Calculated properties

Formula; Symmetry; Case; Theory; Result
orthorhombic CdSeO4(1 0 0) surface; Pmn2_1; film 13.1 angstroms in thickness; HSE06@PBE; CBM depth below vacuum 5.26 eV
cubic PtO2(1 1 1) surface; Pa-3; film 8.5 angstroms in thickness; rMS-RPBEl; vacuum work function 6.47 eV
Mn2AlSi; -; (100) film, about 8 Å thick (on the ordered crystal's own axes), with In for the outermost Al; LDA; vacuum work function 4.62 eV
rhombohedral Mg5Zn; R32; Al-for-Zn substitution, 1/8 substitution; PET-OMAD-S (machine-learned potential); substitution energy E_sub 0.12 eV
monoclinic CuCdAlTe3(0 1 0) surface; Cm; film 8.7 angstroms in thickness; PET-OMat-S (machine-learned potential); specific surface energy 0.25 J m⁻²
monoclinic TaNbVO6; Cm; -; HSE06; "maximum site-projected spin moment 2.673 Bohr magnetons; energy of mixing ΔE_mix (reference states: Ta2VO6 and Nb2VO6, both in space group C2/m) -0.097 meV/atom"
TiSi4C5; Imm2; neutral Ti vacancy, 50-atom cell; PBEsol; total magnetic moment per cell 2 Bohr magnetons
Sc2Ni2In; -; (100) film, around 7 Å in thickness, indices relative to the ordered structure's axes; vdW-DF2; near-Fermi-level density of states (DOS, window half-width ≈ 0.2 eV) 0.855 states/eV per atom